Simulation summary

isolated neutral V–Sb atom pair, energy: CM frame, scattering: classical, potential: repulsive part, state: lowest found | scalar-relativistic LDA (remark: not checked against measurements) | cross section for momentum transfer at an energy of 100 eV 4.55 Å² | cross section for momentum transfer at an energy of 300 eV 2.79 Å² | cross section for momentum transfer at an energy of 1000 eV 1.44 Å² | cross section for momentum transfer at an energy of 3000 eV 0.752 Å²
isolated neutral Sc–W atom pair, energy: CM frame, scattering: classical, potential: repulsive part, state: lowest found | scalar-relativistic LDA (remark: not checked against measurements) | cross section for momentum transfer at an energy of 100 eV 3.98 Å² | cross section for momentum transfer at an energy of 300 eV 2.58 Å² | cross section for momentum transfer at an energy of 1000 eV 1.46 Å² | cross section for momentum transfer at an energy of 3000 eV 0.777 Å²
isolated neutral Na–Xe atom pair, energy: CM frame, scattering: classical, potential: repulsive part, state: lowest found | scalar-relativistic CCSD(T) (remark: not checked against measurements; the basis may hold a barely bound electron too tightly) | cross section for momentum transfer at an energy of 3000 eV 0.526 Å²
isolated neutral F–Ar atom pair, energy: CM frame, scattering: classical, potential: repulsive part, state: lowest found | scalar-relativistic r²SCAN (remark: not checked against measurements) | cross section for momentum transfer at an energy of 100 eV 2.16 Å² | cross section for momentum transfer at an energy of 300 eV 1.26 Å² | cross section for momentum transfer at an energy of 1000 eV 0.576 Å² | cross section for momentum transfer at an energy of 3000 eV 0.228 Å²
an isolated pair of neutral Rb and Ir atoms, lowest electronic state found, classical scattering by the repulsive part of the potential, by centre-of-mass energy | scalar-relativistic MP2 (remark: not checked against measurements) | cross section for momentum transfer at an energy of 100 eV 4.91 Å² | cross section for momentum transfer at an energy of 300 eV 3.26 Å² | cross section for momentum transfer at an energy of 1000 eV 1.89 Å² | cross section for momentum transfer at an energy of 3000 eV 1.04 Å²
isolated neutral S–Ga atom pair, energy: CM frame, scattering: classical, potential: repulsive part, state: lowest found | scalar-relativistic LDA (remark: not checked against measurements) | cross section for momentum transfer at an energy of 100 eV 3.16 Å² | cross section for momentum transfer at an energy of 300 eV 1.86 Å² | cross section for momentum transfer at an energy of 1000 eV 0.976 Å² | cross section for momentum transfer at an energy of 3000 eV 0.462 Å²
isolated neutral Si–Tl atom pair, energy: CM frame, scattering: classical, potential: repulsive part, state: lowest found | scalar-relativistic PBE0 (remark: not checked against measurements) | cross section for momentum transfer at an energy of 100 eV 4.17 Å² | cross section for momentum transfer at an energy of 300 eV 2.59 Å² | cross section for momentum transfer at an energy of 1000 eV 1.37 Å² | cross section for momentum transfer at an energy of 3000 eV 0.688 Å²
isolated neutral Mg–Bi atom pair, energy: CM frame, scattering: classical, potential: repulsive part, state: lowest found | scalar-relativistic CCSD(T) (remark: not checked against measurements) | cross section for momentum transfer at an energy of 100 eV 4.17 Å² | cross section for momentum transfer at an energy of 300 eV 2.53 Å² | cross section for momentum transfer at an energy of 1000 eV 1.30 Å² | cross section for momentum transfer at an energy of 3000 eV 0.645 Å²